When a surface O atom (bonded to 2 Ta, and to Ti of the adsorbate; 1.7 Å below the adsorbate-free surface's top heavy atom) beside the adsorbed product of the step O-H* + Ti(NMe2)4 → O-Ti(NMe2)3* + HNMe2 on a-Ta2O5 functionalized with OH at 4.7 groups/nm² (coverage 0.79 per nm²) is calculated with r²SCAN+rVV10 (remark: one small patch, and a learned potential made the glass; the surface is metastable, as it has a lower form; the product may have lower forms), the shortest bond length O-Ta is 2.00 Å, the longest bond length O-Ta is 2.08 Å and the bond length O-Ti (to the adsorbate) is 2.08 Å.